- Ag2HgSiTeS3 (Cm): r2SCAN+rVV10 bulk modulus 50 GPa
- MnAl4 intermetallic (I4/m): r²SCAN bulk modulus 90 GPa
- chromium gallium nitride (Cr3GaN) (P-4m2): r²SCAN bulk modulus 128 GPa
- cesium barium iodide (CsBaI3) (Pnma): r²SCAN bulk modulus 11 GPa
- beta-Sr2CrO4: r2SCAN+U bulk modulus 71 GPa
- Ba3Sb2P (P-62m): r²SCAN bulk modulus 32 GPa
- barium iron hydride (BaFe2H6) (P6/mmm): r²SCAN bulk modulus 62 GPa
- CuGaSeS (I212121): r2SCAN+rVV10 bulk modulus 81 GPa
- HfNb2Mo intermetallic (Immm): r²SCAN bulk modulus 167 GPa
- InAlO2 (R-3m): r2SCAN+rVV10 bulk modulus 172 GPa
- copper cobalt oxide (Cu2CoO4) (Fd-3m): r2SCAN+U bulk modulus 184 GPa
- BaSi6ON8 (Imm2): r²SCAN bulk modulus 180 GPa